Computed values

With r2SCAN, we obtain for AlAu$_2$Ce [Fm-3m] a DOS within ~0.2 eV of E$_F$ of 0.772 states/eV per atom, a spin polarisation in the vicinity of the Fermi level of 38.92 % and a largest atomic spin magnetic moment of 0.842 μB. With HSE06, we obtain for AuH$_2$K [R-3m] a ΔH$_f$ of -0.25 eV/atom.